Relaxed structures from a DFT study of these cases:
- an O vacancy with added 2 H near the interface of orthorhombic Hf0.5Zr0.5O2(100) on amorphous Al2O3
- an O vacancy near the interface of orthorhombic Hf0.5Zr0.5O2(100) on amorphous Al2O3

They can include metastable forms and reference structures, such as a clean host or a free molecule. Learned potentials proposed many of the starting structures, and made any amorphous part.

A periodic cell (Al54H2Hf25O180Zr25, charge +3, net moment 1 μB), relaxed in r2SCAN:
286
Lattice="11.3069 0 0 0.0483 11.343 0 0 0 24.4208" pbc="T T T"
O 7.14 4.021 0.029
O 6.223 1.623 0.083
O 3.64 8.174 0.114
O 7.547 8.697 0.127
O 4.494 10.785 0.11
O 1.4 3.41 0.168
O 4.682 4.513 0.206
O 8.775 6.159 0.213
O 10.081 10.119 0.359
O 8.979 2.173 0.478
O 11.046 6.461 0.46
O 1.812 10.977 0.52
Zr 6.442 11.113 0.932
Zr 1.92 1.64 1.131
Zr 4.158 6.395 1.068
Zr 8.882 4.212 1.166
Zr 11.085 8.466 1.281
Hf 5.536 3.046 1.449
Hf 9.882 0.635 1.532
Hf 1.098 5.034 1.459
Hf 7.539 7.24 1.539
Hf 3.273 9.731 1.466
O 3.798 1.835 1.794
O 8.191 10.948 1.968
O 10.665 4.032 2.069
O 1.56 8.591 2.06
O 5.915 6.195 2.256
O 9.459 7.909 2.419
O 0.418 1.13 2.495
O 7.315 3.404 2.546
O 2.824 5.624 2.531
O 5.111 10.203 2.473
O 6.074 1.217 2.682
O 3.867 7.996 2.732
O 1.64 3.396 2.779
O 8.367 5.667 2.784
O 10.625 10.215 2.804
O 0.383 6.381 3.073
O 7.117 8.537 3.113
O 2.659 10.943 3.107
O 9.401 1.761 3.206
O 4.892 3.933 3.217
Zr 4.368 0.637 3.713
Zr 8.826 9.667 3.71
Zr 11.158 2.88 3.793
Zr 2.122 7.415 3.789
Zr 6.596 5.123 3.869
Hf 7.562 1.838 4.063
Hf 3.091 4.073 4.119
Hf 9.889 6.359 4.068
Hf 5.331 8.652 4.089
Hf 0.828 10.895 4.085
O 3.177 2.011 4.616
O 0.952 8.854 4.632
O 7.719 11.113 4.612
O 10.009 4.33 4.655
O 5.462 6.613 4.715
O 0.157 1.267 5.128
O 2.421 5.812 5.13
O 9.222 8.088 5.083
O 4.691 10.386 5.118
O 6.948 3.524 5.189
O 5.808 1.3 5.356
O 1.312 3.542 5.402
O 8.105 5.824 5.381
O 3.56 8.118 5.372
O 10.355 10.371 5.383
O 8.853 2.017 5.818
O 4.357 4.279 5.845
O 11.142 6.56 5.795
O 6.631 8.847 5.801
O 2.087 11.067 5.824
Zr 1.963 1.777 6.398
Zr 8.755 4.076 6.41
Zr 4.237 6.356 6.408
Zr 11.011 8.627 6.371
Zr 6.516 10.898 6.378
Hf 9.991 0.61 6.701
Hf 5.514 2.864 6.738
Hf 0.972 5.136 6.715
Hf 7.761 7.413 6.703
Hf 3.267 9.688 6.726
O 3.804 1.699 7.283
O 10.589 3.981 7.31
O 6.089 6.249 7.269
O 1.541 8.564 7.283
O 8.335 10.809 7.288
O 0.461 1.101 7.735
O 2.739 5.64 7.718
O 7.279 3.395 7.782
O 9.531 7.941 7.755
O 5.057 10.185 7.785
O 6.171 1.138 8.023
O 1.629 3.368 8.033
O 8.456 5.657 8.001
O 3.903 7.94 7.991
O 10.675 10.187 7.994
O 0.376 6.279 8.45
O 9.413 1.755 8.479
O 4.921 3.958 8.498
O 7.176 8.505 8.457
O 2.691 10.796 8.493
Zr 4.402 0.569 9.019
Zr 11.12 2.853 9.037
Zr 6.635 5.142 9.028
Zr 2.109 7.386 8.982
Zr 8.877 9.706 9.039
Hf 3.106 3.993 9.332
Hf 9.87 6.404 9.335
Hf 0.825 10.818 9.277
Hf 7.62 1.856 9.403
Hf 5.388 8.564 9.369
O 5.372 6.525 9.841
O 3.224 1.96 9.922
O 0.936 8.82 9.925
O 7.726 11.157 9.947
O 10.142 4.387 10.053
O 2.437 5.715 10.241
O 0.196 1.177 10.314
O 7.041 3.572 10.391
O 9.264 8.12 10.416
O 4.735 10.32 10.481
O 8.093 5.854 10.572
O 3.507 8.043 10.641
O 10.299 10.443 10.607
O 5.777 1.332 10.701
O 1.329 3.461 10.676
O 6.727 8.849 11.034
O 11.117 6.667 11.142
O 8.933 2.023 11.167
O 4.371 4.208 11.244
O 2.112 10.914 11.205
Zr 1.885 1.578 11.499
Zr 4.103 6.243 11.62
Zr 11.024 8.772 11.633
Zr 6.57 10.839 11.639
Zr 8.678 4.132 11.691
Hf 0.794 5.104 11.737
Hf 7.848 7.382 11.96
Hf 3.363 9.528 12.012
Hf 10.052 0.628 12.181
Hf 5.366 2.702 12.175
O 5.921 6.686 12.373
O 3.441 1.985 12.727
O 10.588 4.165 12.713
O 8.464 10.691 12.706
O 2.313 5.833 12.77
O 1.506 8.511 12.814
O 0.432 1.676 12.947
H 5.126 9.808 12.863
O 7.118 3.297 12.986
O 8.332 5.676 13.149
O 9.601 8.068 13.126
O 11.153 10.354 13.082
O 5.998 0.752 13.216
O 3.861 7.716 13.352
O 7.24 8.335 13.775
O 9.464 1.994 13.926
O 2.965 10.417 13.92
Al 11.007 2.997 14.028
Al 5.602 7.595 13.95
Al 2.15 7.117 14.07
Al 8.616 9.493 14.072
Al 2.963 2.794 14.225
Al 1.218 9.845 14.153
O 1.454 3.675 14.349
O 4.451 3.686 14.279
Al 7.928 2.679 14.404
H 2.819 0.611 14.577
O 0.339 6.44 14.584
Al 10.118 7.311 14.733
Al 7.674 5.657 14.788
O 5.916 6.014 14.848
Al 6.341 0.284 14.869
O 2.606 1.358 15.197
Al 4.456 5.101 15.277
O 1.863 8.455 15.296
Al 4.006 9.828 15.262
O 7.73 10.517 15.273
O 2.802 5.848 15.373
O 10.002 9.014 15.368
O 6.96 1.761 15.503
O 8.043 4.081 15.476
Al 0.95 4.998 15.504
O 5.147 8.473 15.485
O 10.737 3.956 15.649
O 0.735 10.867 15.588
O 8.852 6.598 15.746
O 5.006 11.214 15.826
Al 1.774 0.558 16.581
Al 10.928 9.937 16.559
Al 9.326 3.985 16.72
O 3.016 10.156 16.735
O 4.413 4.84 17.024
Al 6.053 8.137 17.033
Al 2.163 8.644 17.045
Al 8.149 10.3 16.978
Al 7.32 1.973 17.202
O 9.076 2.297 17.285
O 1.205 5.245 17.288
O 7.791 8.627 17.339
O 6.585 6.46 17.444
O 9.763 10.899 17.416
Al 2.946 5.697 17.551
Al 4.38 11.113 17.581
O 0.533 1.259 17.678
Al 8.503 6.89 17.711
O 7.229 0.282 17.767
O 3.13 7.426 17.795
O 0.636 9.159 17.79
O 2.939 0.929 17.879
O 6.433 3.198 17.929
Al 5.935 4.841 17.945
O 5.258 9.445 17.893
O 8.899 5.084 18.021
Al 10.153 1.176 18.186
O 10.299 7.138 18.275
Al 0.219 5.877 18.632
O 5.063 0.24 19.119
Al 1.685 1.175 19.178
Al 11.305 8.353 19.315
O 3.12 5.409 19.363
Al 6.931 0.107 19.513
O 1.214 7.052 19.486
Al 4.984 9.298 19.616
O 10.222 2.128 19.727
O 1.667 2.916 19.725
O 5.86 4.962 19.699
O 7.953 6.849 19.719
O 10.825 4.762 19.788
Al 3.061 7.293 19.814
O 3.196 9.252 19.845
O 4.98 7.546 19.878
O 8.789 0.194 20.006
Al 9.009 5.155 19.953
O 0.542 11.228 19.951
O 9.797 8.941 20.121
O 4.448 2.857 20.337
O 8.122 3.703 20.317
Al 3.062 3.921 20.268
Al 6.278 6.502 20.348
O 6.812 1.636 20.384
Al 0.073 3.23 20.41
O 6.459 9.993 20.358
O 2.752 0.597 20.533
Al 4.442 1.112 20.503
Al 6.279 3.388 20.474
Al 8.615 1.988 20.619
Al 10.268 10.618 20.654
Al 2.034 10.29 20.755
O 0.793 8.985 20.971
Al 8.885 7.735 21.14
O 9.279 6.009 21.559
O 3.014 7.202 21.821
O 5.009 0.294 21.988
O 2.521 4.317 21.964
O 0.224 2.767 22.11
O 6.377 6.288 22.087
O 7.724 8.731 22.058
Al 6.337 10.296 22.11
O 6.224 3.534 22.283
O 8.748 2.069 22.391
O 0.455 6.366 22.434
Al 0.263 8.137 22.406
O 2.759 10.121 22.433
O 10.314 10.605 22.405
O 5.286 8.916 22.578
Al 2.118 5.919 22.661
Al 3.583 8.581 22.812
Al 1.795 2.986 22.92
O 9.858 8.017 22.851
Al 3.647 0.147 23.126
Al 6.58 7.804 23.13
Al 10.071 5.979 23.219
O 2.739 1.609 23.399
Al 7.3 2.521 23.374
Al 10.194 2.468 23.398
Al 6.04 4.993 23.387
Al 8.849 9.598 23.397
O 7.442 10.887 23.392
O 10.027 4.219 23.756
Al 0.271 10.706 23.796
O 0.797 8.93 23.851
O 11.166 1.119 24.231
O 2.339 5.887 24.411
O 6.003 6.681 24.374

A periodic cell (Al54H2Hf25O180Zr25, charge +4), relaxed in r2SCAN:
286
Lattice="11.3069 0 0 0.0483 11.343 0 0 0 24.4208" pbc="T T T"
O 7.105 4.007 0.047
O 6.201 1.613 0.083
O 3.616 8.176 0.112
O 7.557 8.693 0.112
O 4.491 10.772 0.106
O 1.384 3.419 0.156
O 4.675 4.51 0.203
O 8.694 6.139 0.185
O 8.934 2.173 0.449
O 10.087 10.102 0.368
O 11.127 6.47 0.461
O 1.818 10.986 0.501
Zr 6.421 11.121 0.966
Zr 1.907 1.657 1.134
Zr 4.145 6.414 1.077
Zr 8.865 4.228 1.168
Zr 11.089 8.402 1.27
Hf 1.079 5.052 1.44
Hf 9.871 0.63 1.539
Hf 5.522 3.036 1.46
Hf 7.551 7.243 1.532
Hf 3.262 9.741 1.472
O 3.786 1.834 1.79
O 8.18 10.95 1.961
O 10.653 4.037 2.058
O 1.554 8.603 2.057
O 5.909 6.211 2.249
O 9.448 7.913 2.414
O 0.411 1.134 2.49
O 2.802 5.638 2.519
O 5.1 10.214 2.476
O 7.304 3.411 2.552
O 6.063 1.223 2.685
O 3.864 8.002 2.727
O 1.63 3.399 2.772
O 8.362 5.674 2.779
O 10.599 10.242 2.818
O 0.37 6.403 3.068
O 7.107 8.549 3.102
O 2.648 10.949 3.106
O 9.389 1.775 3.191
O 4.88 3.95 3.207
Zr 4.354 0.64 3.729
Zr 8.82 9.668 3.72
Zr 11.153 2.885 3.79
Zr 2.116 7.425 3.792
Zr 6.598 5.116 3.872
Hf 7.559 1.84 4.073
Hf 3.077 4.08 4.116
Hf 9.886 6.362 4.077
Hf 5.332 8.661 4.089
Hf 0.812 10.899 4.087
O 3.17 2.022 4.613
O 0.945 8.86 4.63
O 7.714 11.12 4.609
O 10.001 4.334 4.65
O 5.46 6.613 4.697
O 0.145 1.273 5.124
O 2.414 5.819 5.124
O 9.216 8.089 5.084
O 4.686 10.39 5.118
O 6.939 3.529 5.189
O 5.802 1.304 5.357
O 1.305 3.547 5.397
O 8.098 5.826 5.379
O 3.559 8.121 5.369
O 10.352 10.371 5.394
O 8.847 2.021 5.813
O 4.349 4.285 5.837
O 11.137 6.562 5.792
O 6.628 8.848 5.794
O 2.084 11.074 5.821
Zr 1.955 1.782 6.401
Zr 8.751 4.079 6.415
Zr 4.225 6.359 6.409
Zr 11.007 8.63 6.379
Zr 6.511 10.903 6.384
Hf 9.985 0.613 6.706
Hf 5.502 2.87 6.742
Hf 0.966 5.138 6.718
Hf 7.759 7.418 6.706
Hf 3.26 9.693 6.728
O 3.797 1.705 7.281
O 10.583 3.985 7.308
O 6.081 6.254 7.257
O 1.538 8.568 7.28
O 8.33 10.812 7.288
O 0.457 1.105 7.734
O 2.736 5.644 7.715
O 7.274 3.399 7.78
O 9.528 7.943 7.756
O 5.053 10.187 7.782
O 6.164 1.142 8.023
O 1.622 3.373 8.032
O 8.45 5.662 7.999
O 3.899 7.943 7.991
O 10.67 10.191 7.998
O 0.373 6.283 8.447
O 9.408 1.761 8.476
O 4.916 3.965 8.495
O 7.172 8.508 8.454
O 2.687 10.799 8.491
Zr 4.397 0.572 9.021
Zr 11.116 2.855 9.04
Zr 6.635 5.143 9.03
Zr 2.107 7.39 8.985
Zr 8.873 9.708 9.044
Hf 3.102 3.994 9.335
Hf 9.868 6.405 9.337
Hf 0.823 10.821 9.279
Hf 7.615 1.858 9.405
Hf 5.385 8.568 9.369
O 5.374 6.528 9.837
O 3.219 1.963 9.92
O 0.937 8.824 9.925
O 7.725 11.16 9.947
O 10.138 4.388 10.051
O 2.436 5.719 10.241
O 0.193 1.181 10.314
O 7.036 3.575 10.391
O 9.264 8.121 10.417
O 4.734 10.323 10.48
O 8.092 5.855 10.572
O 3.51 8.044 10.642
O 10.298 10.444 10.61
O 5.775 1.334 10.702
O 1.327 3.465 10.677
O 6.728 8.851 11.032
O 11.119 6.669 11.142
O 8.93 2.026 11.167
O 4.37 4.211 11.24
O 2.11 10.917 11.205
Zr 1.881 1.58 11.501
Zr 4.103 6.245 11.619
Zr 11.027 8.774 11.634
Zr 6.568 10.843 11.64
Zr 8.679 4.133 11.692
Hf 0.796 5.107 11.739
Hf 7.851 7.385 11.959
Hf 3.364 9.532 12.009
Hf 10.048 0.628 12.181
Hf 5.366 2.708 12.173
O 5.924 6.686 12.371
O 3.442 1.988 12.723
O 10.59 4.167 12.713
O 8.463 10.692 12.706
O 2.319 5.831 12.776
O 1.509 8.514 12.814
O 0.428 1.674 12.948
H 5.129 9.808 12.863
O 7.117 3.304 12.988
O 8.341 5.68 13.15
O 9.606 8.07 13.129
O 11.152 10.354 13.086
O 6.003 0.757 13.22
O 3.865 7.718 13.354
O 7.245 8.334 13.779
O 9.459 1.998 13.93
Al 5.606 7.598 13.948
O 2.971 10.421 13.919
Al 11.006 2.996 14.025
Al 2.158 7.119 14.069
Al 8.62 9.496 14.07
Al 1.224 9.848 14.148
Al 2.968 2.796 14.221
O 4.457 3.688 14.27
Al 7.919 2.678 14.406
O 1.456 3.672 14.351
H 2.839 0.613 14.572
O 0.348 6.443 14.589
Al 10.124 7.311 14.73
Al 7.679 5.658 14.782
O 5.924 6.019 14.849
Al 6.344 0.284 14.871
O 2.628 1.358 15.197
Al 4.469 5.098 15.271
O 1.879 8.457 15.294
Al 4.009 9.822 15.258
O 7.738 10.523 15.277
O 2.815 5.845 15.388
O 10.003 9.012 15.375
O 6.95 1.765 15.515
O 8.031 4.082 15.48
Al 0.951 4.995 15.501
O 5.152 8.47 15.489
O 10.736 3.96 15.645
O 0.748 10.866 15.59
O 8.863 6.589 15.751
O 5.016 11.202 15.833
Al 1.803 0.55 16.576
Al 10.936 9.938 16.554
Al 9.325 3.988 16.708
O 3.025 10.153 16.74
O 4.435 4.827 17.02
Al 6.066 8.135 17.028
Al 2.17 8.64 17.041
Al 8.16 10.3 16.978
Al 7.327 1.966 17.21
O 9.082 2.298 17.27
O 1.213 5.236 17.286
O 7.805 8.624 17.342
O 9.775 10.904 17.42
Al 2.958 5.691 17.525
O 6.598 6.459 17.45
Al 4.395 11.096 17.584
O 0.56 1.263 17.667
Al 8.514 6.883 17.69
O 7.238 0.276 17.782
O 3.131 7.421 17.799
O 0.638 9.146 17.785
O 2.964 0.924 17.886
Al 5.949 4.84 17.948
O 5.274 9.434 17.901
O 6.461 3.191 17.978
O 8.894 5.071 18.026
Al 10.179 1.19 18.147
O 10.304 7.116 18.285
Al 0.237 5.863 18.632
O 5.067 0.197 19.149
Al 1.695 1.169 19.171
O 3.128 5.401 19.346
Al 11.31 8.343 19.303
Al 6.95 0.09 19.53
O 1.22 7.043 19.495
Al 4.988 9.298 19.622
O 10.21 2.116 19.707
O 1.665 2.907 19.718
O 5.865 4.957 19.706
O 7.963 6.834 19.728
O 10.83 4.753 19.788
Al 3.073 7.285 19.801
O 3.2 9.247 19.842
Al 9.027 5.165 19.94
O 4.989 7.545 19.887
O 0.543 11.226 19.946
O 8.779 0.168 20.049
O 9.806 8.929 20.119
O 4.45 2.848 20.338
O 8.135 3.707 20.334
Al 3.061 3.914 20.252
O 6.821 1.635 20.375
Al 0.069 3.213 20.402
Al 6.283 6.497 20.352
O 6.463 9.986 20.396
O 2.748 0.593 20.536
Al 4.434 1.102 20.511
Al 6.272 3.374 20.463
Al 8.62 1.961 20.621
Al 2.038 10.286 20.749
Al 10.276 10.609 20.655
O 0.792 8.985 20.959
Al 8.89 7.726 21.118
O 9.304 6.01 21.572
O 3.021 7.201 21.81
O 2.518 4.309 21.944
O 4.993 0.305 22.005
O 0.216 2.762 22.104
O 6.404 6.278 22.093
O 7.751 8.711 22.055
Al 6.305 10.324 22.142
O 6.26 3.525 22.278
O 8.758 2.071 22.382
O 0.454 6.365 22.425
Al 0.274 8.133 22.392
O 2.764 10.11 22.425
O 10.315 10.596 22.408
Al 2.124 5.912 22.633
O 5.301 8.908 22.589
Al 3.592 8.573 22.809
Al 1.789 2.988 22.911
O 9.87 8.013 22.881
Al 3.623 0.145 23.142
Al 6.597 7.796 23.134
Al 10.07 5.995 23.28
O 2.729 1.616 23.398
Al 7.333 2.498 23.419
Al 10.196 2.475 23.402
Al 6.043 4.988 23.389
Al 8.86 9.61 23.406
O 7.445 10.885 23.398
O 10.024 4.224 23.765
O 0.8 8.939 23.832
Al 0.263 10.708 23.809
O 11.146 1.122 24.24
O 2.385 5.851 24.378
O 5.967 6.679 24.366

A periodic cell (Al54H2Hf25O180Zr25, charge +1, net moment 1 μB), relaxed in r2SCAN:
286
Lattice="11.3069 0 0 0.0483 11.343 0 0 0 24.4208" pbc="T T T"
O 6.202 1.586 0.084
O 7.103 3.966 0.061
O 8.614 6.133 0.144
O 3.611 8.183 0.104
O 7.492 8.721 0.124
O 4.484 10.766 0.089
O 1.382 3.415 0.151
O 4.684 4.481 0.211
O 8.944 2.175 0.445
O 10.076 10.093 0.364
O 11.121 6.457 0.499
O 1.815 10.995 0.506
Zr 6.423 11.086 0.932
Zr 4.135 6.386 1.045
Zr 1.906 1.657 1.13
Zr 8.861 4.268 1.135
Zr 11.092 8.331 1.217
Hf 5.539 3.036 1.444
Hf 1.068 5.072 1.404
Hf 9.865 0.626 1.529
Hf 7.536 7.222 1.498
Hf 3.247 9.732 1.455
O 3.784 1.818 1.787
O 10.647 4.025 2.047
O 8.17 10.95 1.952
O 1.541 8.595 2.054
O 5.919 6.174 2.228
O 9.438 7.923 2.404
O 0.407 1.137 2.48
O 2.79 5.636 2.515
O 5.087 10.205 2.459
O 7.308 3.409 2.556
O 6.063 1.21 2.684
O 3.858 7.995 2.721
O 1.627 3.394 2.766
O 8.364 5.674 2.781
O 10.575 10.271 2.829
O 0.367 6.394 3.087
O 7.093 8.54 3.102
O 2.639 10.94 3.104
O 9.384 1.763 3.193
O 4.872 3.933 3.207
Zr 4.348 0.64 3.704
Zr 8.806 9.662 3.692
Zr 11.141 2.893 3.767
Zr 2.107 7.424 3.776
Zr 6.586 5.126 3.853
Hf 7.549 1.845 4.055
Hf 3.067 4.082 4.098
Hf 9.875 6.37 4.062
Hf 5.322 8.65 4.073
Hf 0.799 10.898 4.072
O 3.162 2.018 4.604
O 9.991 4.337 4.647
O 0.933 8.858 4.629
O 7.709 11.116 4.604
O 5.439 6.61 4.698
O 0.138 1.275 5.111
O 2.405 5.818 5.121
O 9.207 8.094 5.081
O 4.679 10.386 5.1
O 6.93 3.53 5.185
O 5.792 1.304 5.347
O 1.296 3.55 5.39
O 8.085 5.833 5.38
O 3.544 8.121 5.367
O 10.35 10.371 5.399
O 8.836 2.024 5.811
O 4.337 4.282 5.838
O 11.121 6.562 5.799
O 6.616 8.844 5.798
O 2.076 11.076 5.813
Zr 1.949 1.783 6.385
Zr 8.737 4.081 6.403
Zr 4.221 6.357 6.397
Zr 10.995 8.631 6.374
Zr 6.504 10.903 6.366
Hf 9.976 0.615 6.692
Hf 5.498 2.867 6.729
Hf 0.957 5.139 6.709
Hf 7.749 7.42 6.705
Hf 3.251 9.695 6.713
O 3.789 1.703 7.269
O 10.571 3.984 7.299
O 6.072 6.259 7.268
O 1.526 8.57 7.278
O 8.32 10.813 7.277
O 0.444 1.11 7.715
O 2.724 5.647 7.711
O 7.261 3.402 7.773
O 9.518 7.942 7.755
O 5.042 10.19 7.757
O 6.161 1.139 8.007
O 1.61 3.377 8.026
O 8.44 5.661 8.001
O 3.888 7.943 7.986
O 10.656 10.198 7.998
O 0.359 6.284 8.446
O 9.394 1.757 8.472
O 4.904 3.958 8.491
O 7.165 8.516 8.464
O 2.669 10.801 8.471
Zr 4.396 0.565 9.011
Zr 11.103 2.854 9.03
Zr 6.622 5.131 9.025
Zr 2.098 7.389 8.98
Zr 8.851 9.737 9.055
Hf 3.092 3.987 9.336
Hf 9.854 6.421 9.331
Hf 0.815 10.82 9.264
Hf 7.603 1.825 9.416
Hf 5.373 8.555 9.361
O 5.355 6.512 9.838
O 3.186 1.951 9.895
O 0.92 8.82 9.914
O 10.133 4.397 10.04
O 7.715 11.153 9.951
O 2.41 5.715 10.234
O 0.196 1.183 10.282
O 7.029 3.564 10.39
O 9.236 8.134 10.423
O 4.666 10.282 10.415
O 8.08 5.853 10.571
O 3.489 8.028 10.644
O 10.298 10.452 10.614
O 5.723 1.349 10.672
O 1.311 3.463 10.672
O 11.099 6.674 11.135
O 6.653 8.811 11.072
O 8.935 2.032 11.163
O 4.337 4.213 11.227
O 2.091 10.908 11.2
Zr 1.861 1.575 11.492
Zr 4.096 6.24 11.616
Zr 11.022 8.781 11.633
Zr 8.678 4.131 11.683
Hf 0.787 5.114 11.721
Zr 6.451 10.805 11.701
Hf 7.837 7.376 11.963
Hf 3.378 9.556 11.988
Hf 10.007 0.607 12.198
Hf 5.376 2.695 12.154
O 5.916 6.649 12.389
O 3.416 2.014 12.701
O 10.592 4.165 12.702
O 8.485 10.694 12.749
O 2.305 5.826 12.77
O 1.497 8.5 12.812
O 0.414 1.668 12.944
O 7.118 3.345 12.977
H 5.15 9.85 13.037
O 9.61 8.069 13.121
O 11.163 10.354 13.081
O 5.965 0.903 13.223
O 8.359 5.678 13.151
O 3.863 7.715 13.358
O 7.277 8.243 13.828
O 9.448 2.011 13.92
O 2.949 10.421 13.915
Al 10.999 2.994 14.015
Al 5.603 7.582 13.958
Al 2.141 7.119 14.058
Al 8.604 9.475 14.077
Al 1.218 9.832 14.146
Al 2.959 2.792 14.211
O 4.437 3.688 14.289
Al 7.905 2.688 14.388
O 1.447 3.664 14.357
H 2.81 0.6 14.561
O 0.328 6.419 14.57
Al 10.114 7.299 14.721
Al 6.357 0.264 14.806
Al 7.676 5.664 14.779
O 5.914 6.001 14.862
O 2.608 1.352 15.184
Al 4.068 9.848 15.204
Al 4.45 5.098 15.279
O 1.81 8.436 15.293
O 7.728 10.492 15.283
O 2.796 5.849 15.38
O 10 8.995 15.375
O 6.994 1.725 15.491
O 8.03 4.082 15.474
Al 0.94 4.99 15.498
O 5.149 8.453 15.5
O 10.728 3.95 15.645
O 0.733 10.857 15.586
O 8.865 6.579 15.756
O 5.039 11.224 15.817
Al 1.778 0.546 16.562
Al 10.936 9.916 16.555
Al 9.317 3.98 16.713
O 3.049 10.14 16.683
O 4.411 4.838 17.026
Al 6.06 8.126 17.035
Al 2.18 8.646 17.018
Al 8.156 10.287 16.977
Al 7.329 1.953 17.184
O 9.082 2.29 17.284
O 1.199 5.238 17.283
O 7.798 8.614 17.349
O 9.773 10.884 17.416
Al 2.94 5.699 17.535
O 6.592 6.449 17.452
Al 4.395 11.097 17.56
O 0.539 1.255 17.666
Al 8.513 6.877 17.708
O 7.246 0.271 17.769
O 3.131 7.426 17.788
O 0.658 9.161 17.791
O 2.938 0.896 17.867
O 6.441 3.19 17.889
Al 5.938 4.827 17.939
O 5.272 9.439 17.897
O 8.918 5.077 18.026
Al 10.158 1.167 18.179
O 10.306 7.142 18.271
Al 0.217 5.873 18.627
O 5.073 0.25 19.101
Al 1.685 1.164 19.163
O 3.123 5.403 19.349
Al 11.316 8.35 19.314
Al 6.936 0.107 19.509
O 1.218 7.044 19.477
Al 4.993 9.283 19.617
O 10.23 2.125 19.717
O 1.672 2.906 19.709
O 5.868 4.941 19.696
O 7.962 6.836 19.721
O 10.835 4.76 19.79
Al 3.064 7.287 19.807
O 3.206 9.247 19.834
O 4.991 7.531 19.867
O 0.541 11.224 19.944
O 8.797 0.189 20.003
Al 9.023 5.157 19.973
O 9.803 8.928 20.13
O 4.454 2.854 20.343
O 8.132 3.703 20.318
Al 3.065 3.915 20.255
Al 6.287 6.483 20.345
O 6.823 1.637 20.372
Al 0.081 3.225 20.406
O 6.463 9.994 20.355
O 2.754 0.591 20.513
Al 4.443 1.106 20.491
Al 6.291 3.383 20.505
Al 8.625 1.987 20.614
Al 2.04 10.285 20.747
Al 10.271 10.611 20.658
O 0.798 8.981 20.96
Al 8.889 7.721 21.149
O 9.297 6.016 21.571
O 3.02 7.205 21.797
O 2.514 4.317 21.937
O 5.005 0.291 21.977
O 0.225 2.766 22.105
O 6.392 6.263 22.08
O 7.731 8.714 22.061
Al 6.332 10.293 22.108
O 6.254 3.511 22.302
O 8.765 2.064 22.378
O 0.457 6.373 22.419
Al 0.267 8.133 22.403
O 2.771 10.124 22.411
O 10.311 10.596 22.404
O 5.284 8.904 22.55
Al 2.116 5.923 22.64
Al 3.58 8.58 22.807
Al 1.798 2.995 22.911
O 9.865 8.013 22.896
Al 3.642 0.15 23.122
Al 6.571 7.787 23.12
Al 10.052 6.015 23.29
O 2.742 1.619 23.38
Al 7.336 2.478 23.421
Al 10.194 2.478 23.404
Al 6.048 4.975 23.406
Al 8.844 9.6 23.41
O 7.449 10.894 23.369
O 10.03 4.233 23.759
O 0.822 8.948 23.823
Al 0.256 10.694 23.814
O 11.147 1.116 24.231
O 5.92 6.686 24.34
O 2.406 5.847 24.365
